{"formula": "monoclinic Hf5 N6 Zr1", "sg": "C2/m", "case": "(201) facet", "xc": "r2SCAN meta-GGA", "surface energy [J/m²]": 1.98}
{"formula": "tetragonal Be2 Cu1 Ga1 S4", "sg": "I4̄2m", "case": "Ge on the S site (GeS)", "xc": "the study of a defect (r2SCAN, against HSE06's band edges)", "defect's formation energy in mid-gap, under the growth that favours it [eV]": 2.77}
{"formula": "orthorhombic As1 O4 P1", "sg": "Pnma", "xc": "r2SCAN+D4", "bulk modulus [GPa]": 41}
{"formula": "trigonal Dy3 Se2 Sn1", "sg": "P3̄m1", "xc": "r2SCAN+rVV10", "volume [Å³ per atom]": 25.5}
{"formula": "tetragonal Ba1 Cu2 Sb2", "sg": "P4/nmm", "case": "(110) facet", "xc": "r2SCAN meta-GGA", "work function [eV]": 3.61}
{"formula": "Pd", "xc": "r2SCAN meta-GGA", "share of the equilibrium shape on {001} [%]": 13.8}
{"formula": "weberite-type Ag2NiCrF7", "sg": "Imma", "xc": "r2SCAN+U", "bulk modulus [GPa]": 88}
{"formula": "monoclinic O4 W1 Zn2", "sg": "C2/c", "case": "Rh on the W site (RhW)", "xc": "r2SCAN, against HSE06's band edges", "peak of the defect's emission [eV]": 0.37, "defect's classical barrier to capture [eV]": 0.09}
{"formula": "hexagonal Ge2Sb2Te5", "sg": "P-3m1", "xc": "vdW-DF-cx", "density [g/cm³]": 6.47, "energy above competing phases [meV/atom]": 2, "experimental value": "density 6.35 g/cm³ (trigonal, single crystal, X-ray density)"}
{"formula": "defect chalcopyrite ZnGa₂S₄", "case": "(100) facet", "xc": "r2SCAN+rVV10", "surface energy [J/m²]": 0.77}
{"formula": "cubic Ge1 Pd1 Y2", "sg": "Fm3̄m", "xc": "r2SCAN+rVV10", "shear modulus [GPa]": 30, "Young's modulus [GPa]": 81}
{"formula": "Ho5Sb3", "sg": "P63/mcm", "xc": "r2SCAN meta-GGA", "remark": "4f moments left out; the magnetic order is undecided", "largest atomic moment [μB]": 0.17, "magnetisation [T]": 0.05, "size of the spin polarisation at Fermi level [%]": 12}
{"formula": "orthorhombic In1 O2 Sc3", "sg": "Pmmn", "xc": "r2SCAN+rVV10", "bulk modulus [GPa]": 83}
{"formula": "cubic Au1 Hg1", "sg": "Pm3̄m", "xc": "r2SCAN with the RPA's correction", "mean energy of a set of vacancies with the RPA's correction [eV]": 0.07}
{"formula": "CaFeF5", "sg": "P21/c", "case": "(001) surface", "xc": "r2SCAN+U", "surface energy [J/m²]": 0.47}
{"formula": "CoPdSi", "sg": "P4/nmm", "xc": "r2SCAN meta-GGA", "density [g/cm³]": 8.55, "energy above competing phases [meV/atom]": 54, "cohesive energy [eV/atom]": 4.95, "states at Fermi level [per eV per atom]": 0.62}
{"formula": "wurtzite-stannite Cu₂HgGeS₄", "case": "interstitial H atom (Hᵢ)", "xc": "r2SCAN, against HSE06's band edges", "formation energy of interstitial H⁺ at the valence-band top [eV]": 0.78}
{"formula": "monoclinic Ba1 Cu10 P4", "sg": "C2/m", "case": "interstitial Ni atom (Niᵢ)", "xc": "r2SCAN meta-GGA", "remark": "with one Cu atom pushed out of its site", "volume that one added Ni atom takes up [Å³]": 15.2}
{"formula": "BaLa2ZnS5", "sg": "I4/mcm", "xc": "r2SCAN meta-GGA", "formation energy [eV per atom]": -2.18}
{"formula": "orthorhombic Fe5 Ni3", "sg": "Cmmm", "xc": "r2SCAN meta-GGA", "shear modulus [GPa]": 76, "Young's modulus [GPa]": 201}
{"formula": "hexagonal S1 Sb3 Sc5", "sg": "P6₃/mcm", "xc": "r2SCAN meta-GGA", "volume [Å³ per atom]": 21.3}
{"formula": "monoclinic F6 Li1 V1", "sg": "C2/m", "xc": "r2SCAN meta-GGA", "volume [Å³ per atom]": 12.7}
{"formula": "Sc2Sn3O9", "sg": "P63/mcm", "xc": "DD-r2SCANH with spin-orbit coupling", "excess of the least direct gap over the band gap by DD-r2SCANH [eV]": 0.12}
{"formula": "tetragonal Hf1 Ho2 Pt9", "sg": "P4/mmm", "xc": "r2SCAN meta-GGA", "density [g/cm³]": 18.82, "energy above competing phases [meV/atom]": 1, "states at Fermi level [per eV per atom]": 0.51}
{"formula": "Cd(SH)Br", "sg": "P63mc", "xc": "the study of doping limits (r2SCAN+rVV10, against HSE06's band edges)", "n-type doping limit below the conduction-band bottom [eV]": 1.46}
{"formula": "α-SrCr₂O₄", "xc": "r2SCAN meta-GGA", "bulk modulus [GPa]": 134}
{"formula": "tetragonal Ba5 O21 Yb8 Zn4", "sg": "I4/m", "xc": "HSE06 hybrid DFT", "formation energy [eV per atom]": -2.80}
{"formula": "InSiS3", "sg": "R-3", "xc": "r2SCAN+rVV10", "shear modulus [GPa]": 21, "Young's modulus [GPa]": 53}
{"formula": "BiAsSe3", "sg": "Pnma", "case": "against: water", "xc": "G₀W₀@r2SCAN", "calculated band gap by G0W0 [eV]": 0.90}
{"formula": "MgTeO4", "sg": "P2/c", "case": "element: O, face: (1 1 -1)", "xc": "r2SCAN meta-GGA", "energy of a vacancy of O in a face [eV]": 0.43}
{"formula": "cubic As1 Ca1 Pd6", "sg": "Fm3̄m", "xc": "r2SCAN meta-GGA", "volume [Å³ per atom]": 15.9}
{"formula": "Sc2In4O9", "sg": "P-3c1", "xc": "r2SCAN meta-GGA", "formation energy [eV per atom]": -2.48}